Formula & Space group & Theory & Result \\
\hline
Hf$_2$ZrIr & #63 & r2SCAN meta-GGA & spectral width of the hyperbolic regime 0.00 eV; average interband contribution to Im(ε) in the 800–2500 nm range 41 \\
Na$_2$ScPuO$_6$ & #148 & r2SCAN meta-GGA & splitting between the top valence band and the next same-spin band 0.00 eV \\
2H-AgNiO$_2$ & #194 & r2SCAN+U & principal EFG component V$_{zz}$ at the O site 1.82 ×10²¹ V/m²; EFG asymmetry (O) 0.00; O NQCC (absolute value) 1.13 MHz; O NQR frequency ν$_{NQR}$ (highest line) 0.339 MHz \\
Ba5Rh2 & C2/c & r2SCAN meta-GGA & mean Bader basin volume V$_{Bader}$ of Ba 37.7 Å³; mean Bader basin volume V$_{Bader}$ of Rh 42.5 Å³ \\
FeVCl$_6$ & #15 & r2SCAN+U+rVV10 & electron effective mass m* 7.00 m_e \\
MnRuRhSb & #216 & r2SCAN meta-GGA & mean Bader basin volume V$_{Bader}$ of Mn 10.5 Å³; mean Bader basin volume V$_{Bader}$ of Ru 16.9 Å³; mean Bader basin volume V$_{Bader}$ of Rh 16.8 Å³; mean Bader basin volume V$_{Bader}$ of Sb 16.6 Å³ \\
KBiSn$_2$F$_8$ & #10 & r2SCAN+rVV10 & mean Bader basin volume V$_{Bader}$ of K 18.4 Å³; mean Bader basin volume V$_{Bader}$ of Bi 16.6 Å³; mean Bader basin volume V$_{Bader}$ of Sn 20.8 Å³; mean Bader basin volume V$_{Bader}$ of F 14.6 Å³ \\
Zr$_2$V$_3$Rh & #166 & r2SCAN meta-GGA & DOS(E$_F$) 0.48 per eV per atom \\